DFT results

When the adsorbed product of the step O-H* + O-Hf(NEt2)3* → (O)2Hf(NEt2)2* + HNEt2 (earlier: Hf(NEt2)4 binds at O-H and loses NEt2 as HNEt2) on amorphous SiO2 surface with OH at an areal density of 4.1 nm⁻² (θ = 0.69 nm⁻²) is calculated with r2SCAN on r2SCAN+rVV10 geometries (remark: one small patch, and a learned potential made the glass; the surface is metastable, as it has a lower form; the product may have lower forms), the shift of the vacuum level by the adsorbate (relative to the adsorbate-free surface) is -0.28 eV.
When intact adsorbed MoO2Cl2 on HfO2(001) (monoclinic, clean surface) (θ = 0.95 nm⁻²) is calculated with r2SCAN on r2SCAN+rVV10 geometries (remark: the surface is metastable, as it has a lower form; partly dissociated, with a bond stretched by over 18%; at best metastable, as a reacted form is lower; a bond of the surface opens), the shift of the vacuum level by the adsorbate (relative to the adsorbate-free surface) is 0.90 eV.